With vdW-DF2, we obtain for CH4 adsorbed on the bare W2N(001) surface (tetragonal, β-Mo2N structure) (coverage 0.68 per nm², intact) (remark: the same calculation in r2SCAN+rVV10 missed its lab check; the surface is metastable, as it has a lower form) an electronic adsorption energy ΔE_ads, exothermic negative of -0.14 eV.

Calculations on SiH4 adsorbed on Si-terminated C54-TiSi2(111) precovered with 1.7 C6H6 per nm² (1.82 nm² cell) with r²SCAN+rVV10//rev-vdW-DF2 (remark: the same calculation in rev-vdW-DF2 missed its lab check on clean surfaces; a pose with a barely broken bond is lower; an adsorbed state may be short-lived) yield an adsorbate binding energy (negative = attractive) of -0.20 eV.

With optB88-vdW//rev-vdW-DF2, we obtain for Ru(C6H6)(tmm) adsorbed on Ru(0001) precovered with 3.1 tmm per nm² (1.59 nm² cell, tmm: trimethylenemethane) (remark: the same calculation in rev-vdW-DF2 missed its lab check on clean surfaces) an adsorbate binding energy (negative = attractive) of -0.72 eV.

Calculations on MoO2Cl2/CH3-covered tetragonal MoSi2(112) (Si-terminated, 6.5 CH3/nm²) (1.24 nm² cell) with optB88-vdW//rev-vdW-DF2 (remark: the same calculation in rev-vdW-DF2 missed its lab check on clean surfaces; the surface itself rearranges; the layer rearranges into a higher form than its reference, and a lower one may exist; it may split as it lands; the layer has a lower arrangement that the search missed; may include a further rebuilding of the surface) yield an adsorbate binding energy (negative = attractive) of -2.67 eV.

Calculations on WCl6 adsorbed on Si-terminated tetragonal WSi2(112) precovered with 3.2 N(CH3)2 per nm² (1.24 nm² cell) with r²SCAN+rVV10//rev-vdW-DF2 (remark: the same calculation in rev-vdW-DF2 missed its lab check on clean surfaces; it may split as it lands) yield an adsorbate binding energy (negative = attractive) of -2.64 eV.

With rev-vdW-DF2, we obtain for dimethylamine adsorbed on an adsorbate-free Ni(100) surface (coverage 1.04 per nm², intact) (remark: the same calculation in r2SCAN+rVV10 missed its lab check) an electronic adsorption energy ΔE_ads, exothermic negative of -1.31 eV.

With optB88-vdW//rev-vdW-DF2, we obtain for SiH3Cl/PtSi(011) (b < a < c setting, Si-terminated) with 15.8 Si/nm² preadsorbed (1.58 nm² cell) (remark: the same calculation in rev-vdW-DF2 missed its lab check on clean surfaces; the search may have missed a lower arrangement of the layer) an adsorbate binding energy (negative = attractive) of -0.45 eV and an E_ads − E_ads(clean surface), positive if weaker of -0.05 eV.

Calculations on SiMe4 adsorbed on bare hexagonal La2O3(0001) (coverage 0.83 per nm², intact) with HSE06-D3//r²SCAN+rVV10 (remark: not checked against measurements) yield an electronic adsorption energy ΔE_ads, exothermic negative of -0.68 eV.

With vdW-DF2, we obtain for Mo(CO)6 on the bare titanium (0001) surface (coverage 0.84 per nm², intact) (remark: the same calculation in r2SCAN+rVV10 missed its lab check; at best metastable, as a reacted form is lower in r2SCAN+rVV10) an electronic adsorption energy ΔE_ads, exothermic negative of -8.13 eV.

Calculations on SiH2Br2 adsorbed at the Si-terminated ZrSi2(021) surface, indexed with c < a < b with RPBE//rev-vdW-DF2 (remark: the same calculation in rev-vdW-DF2 missed its lab check) yield an adsorbate binding energy (negative = attractive) of 0.20 eV and a ΔE_f (vs. HBr(g), SiH4(g), H2(g)) of -1.18 eV.

Calculations on CF4 adsorbed on Ge(100)-(2×1), with one H on each dimer atom (coverage 0.78 per nm², intact) with RPBE-D3//r²SCAN+rVV10 (remark: not checked against measurements) yield an electronic adsorption energy ΔE_ads, exothermic negative of -0.10 eV.

Calculations on RuF5 adsorbed on Ru/Si-terminated CsCl-type RuSi(110) precovered with 6.2 Cl per nm² (0.97 nm² cell) with RPBE//rev-vdW-DF2 (remark: the same calculation in rev-vdW-DF2 missed its lab check on clean surfaces; the surface itself rearranges; an adsorbed state may be short-lived; the search may have missed a lower arrangement of the layer) yield an adsorbate binding energy (negative = attractive) of -0.67 eV and an E_ads − E_ads(clean surface), positive if weaker of 2.49 eV.

Calculations on O3 adsorbate on bixbyite Y2O3(111) bearing 9.3 F per nm² from fluorination (coverage 0.52 per nm², intact) with HSE06-D3//r²SCAN+rVV10 (remark: not checked against measurements; its spin isn't that in which it was relaxed; the program warned about an electronic state; the gap nearly closes, so it's sensitive to the cell and method; one of several forms of this termination) yield an electronic adsorption energy ΔE_ads, exothermic negative of -0.15 eV.

With RPBE//rev-vdW-DF2, we obtain for CH3 adsorbed on Al/Ir-terminated IrAl(110) precovered with 3.9 Al per nm² (1.02 nm² cell) (remark: the same calculation in rev-vdW-DF2 missed its lab check on clean surfaces) an adsorbate binding energy (negative = attractive) of -2.73 eV and an E_ads − E_ads(clean surface), positive if weaker of -1.16 eV.

With HSE06-D3//r²SCAN+rVV10, we obtain for SiH2Cl2 on 1 ML H-capped 4H-SiC(000-1) (one H atop each top C) (coverage 1.02 per nm², intact) (remark: not checked against measurements) an electronic adsorption energy ΔE_ads, exothermic negative of -0.43 eV.

Calculations on Zn(C2H5)2 adsorbed on C2H5-precovered Rh(111) with 5.0 C2H5 per nm² (1.01 nm² cell) with RPBE//rev-vdW-DF2 (remark: the same calculation in rev-vdW-DF2 missed its lab check on clean surfaces; an adsorbed state may be short-lived; only a state on top of the layer, and a chemisorbed one may have been missed) yield an adsorbate binding energy (negative = attractive) of 0.36 eV.

With ωB97M-V//r²SCAN+rVV10, we obtain for Zr(NMe2)4 adsorbed on GaN(0001), with NH2 on three in four of the top Ga atoms and NH3 on the rest (coverage 0.95 per nm², intact) (remark: not checked against measurements; the slab has an unscreened polarization field) an electronic adsorption energy ΔE_ads, exothermic negative of -0.90 eV.

With RPBE//rev-vdW-DF2, we obtain for NH3 adsorbed on N(CH3)2-precovered Mo(321) with 3.6 N(CH3)2 per nm² (1.11 nm² cell) (remark: the same calculation in rev-vdW-DF2 missed its lab check on clean surfaces) an adsorbate binding energy (negative = attractive) of 0.01 eV and an E_ads − E_ads(clean surface), positive if weaker of 0.78 eV.

With r²SCAN+rVV10//rev-vdW-DF2, we obtain for NH3 adsorbed on (111)-oriented iridium after prior adsorption of 1.9 C₅H₅ groups per nm² (1.61 nm² cell) (remark: the same calculation in rev-vdW-DF2 missed its lab check on clean surfaces; the layer has a lower arrangement that the search missed) an adsorbate binding energy (negative = attractive) of -1.13 eV.

With HSE06-D3//r²SCAN+rVV10, we obtain for InMe3 adsorbed on Si(100)-(2×1), with one Br on each dimer atom (coverage 0.85 per nm², intact) (remark: not checked against measurements; at best metastable, as a reacted form is lower in r2SCAN+rVV10) an electronic adsorption energy ΔE_ads, exothermic negative of -0.54 eV.

Calculations on SiHCl3/acac-covered CoSi2(111) (Si-terminated, 3.4 acac/nm²) (1.49 nm² cell, acac: acetylacetonate) with RPBE//rev-vdW-DF2 (remark: the same calculation in rev-vdW-DF2 missed its lab check on clean surfaces; the layer rearranges into a lower form than its reference; the layer has a lower arrangement that the search missed) yield an adsorbate binding energy (negative = attractive) of 0.20 eV.

With rev-vdW-DF2, we obtain for Co(iPr-amd)2 adsorbed on Co/Si-terminated CoSi(100) precovered with 20.5 Co per nm² (1.56 nm² cell, iPr-amd: N,N'-diisopropylacetamidinate) (remark: this method missed its lab check on clean surfaces) an adsorbate binding energy (negative = attractive) of -4.97 eV.

With ωB97M-V//r²SCAN+rVV10, we obtain for MeOH adsorbed on a free monolayer of MoSe2 (coverage 0.66 per nm², intact) (remark: not checked against measurements) an electronic adsorption energy ΔE_ads, exothermic negative of -0.26 eV.

Calculations on AlEt3 adsorbed on a free monolayer of WS2 (coverage 0.72 per nm², intact) with HSE06-D3//r²SCAN+rVV10 (remark: not checked against measurements; counts from the monomer, though the vapour can be largely dimers) yield an electronic adsorption energy ΔE_ads, exothermic negative of -1.11 eV.